## orthorhombic Cu₂ZnGeS₄ (space group Ama2), biaxial ε∥ = -3%, (001) plane
HSE06 results
remark: doubtful: the cell may not be fully relaxed
E_onset (α = 10 μm⁻¹): 2.946 eV
R(589 nm): 21.69 %
index of refraction at 589 nm: 2.739
extinction coefficient k at 589 nm: 0.098
index of refraction at 193 nm: 2.604
extinction coefficient k at 193 nm: 1.302
experiment: unstrained Cu2ZnGeS4 (phase not stated): refractive index 2.65 (at 886 nm, at photon energy 1.4 eV)

## monoclinic InAl₄BN₆ (space group Cm)
MN15 results
E_onset (α = 10 μm⁻¹): 6.353 eV
R(589 nm): 11.21 %
index of refraction at 589 nm: 2.007
extinction coefficient k at 589 nm: 0.000
index of refraction at 193 nm: 2.462
extinction coefficient k at 193 nm: 0.166

## monoclinic Y₃AsS₃ (space group Cm), keeping the In₃AsS₃ lattice
evGW0@r2SCAN results
E_onset (α = 10 μm⁻¹): 3.180 eV
R(589 nm): 18.84 %
index of refraction at 589 nm: 2.534
extinction coefficient k at 589 nm: 0.000
index of refraction at 193 nm: 2.090
extinction coefficient k at 193 nm: 1.687

## tetragonal SrCuSF (space group P4/nmm), uniaxial [001] strain of -1.2%
M08-SO results
E_onset (α = 10 μm⁻¹): 5.996 eV
R(589 nm): 11.06 %
index of refraction at 589 nm: 1.997
extinction coefficient k at 589 nm: 0.000
index of refraction at 193 nm: 2.592
extinction coefficient k at 193 nm: 0.278